Calculated properties

Q: What does HISS give for Ga6Hf10C(11-20) (P-31m) (7.9 Å slab)?
A: The work function is 4.56 eV.

Q: What does hybrid DFT (HSE06) give for neutral Vac(Mg) in VMg2O3 (Immm) (48-atom supercell, elemental reference states) (remark: doubtful: it includes the strain energy of another functional's geometry)?
A: The formation energy is 3.42 eV.

Q: What does DFT (r2SCAN) give for Sb substituting for Te (site 5 of 5) in Sn4Ge2STe5 (P3m1) (1 in 20)?
A: The substitution energy is 0.45 eV.

Q: What does DFT (LDA) give for Sn2VSe6 (R-3) (remark: not the ground state; doubtful)?
A: The density of states within about 0.2 eV of the Fermi level is 0.511 states/eV per atom.

Q: What does DFT (r2SCAN) give for neutral V(Al) in AlTi3 (P63/mmc) (24-atom simulation cell)?
A: The mean outward shift of the defect site's first shell of neighbours is 0.022 Å and the largest shift of a host atom is 0.029 Å.

Q: What does hybrid DFT (HSE06) give for Sc6O3N2 (C2/m)?
A: The density of states within about 0.4 eV of the Fermi level is 0.296 states/eV per atom and the energy of mixing from Sc6N5 and Sc6O5 in the C2/m structure is -68.90 meV/atom.

Task: estimate the PET-OMat-S (machine-learned potential) result for Pd substituting for Co in WMoIr3Co3 (P-6m2) (1 in 9).
Answer: substitution energy 0.23 eV

Task: estimate the DFT-PBEsol result for CoVSrP2(100) (I-4m2) (5.7 Å slab).
Answer: magnetic moment 0.32 μB/atom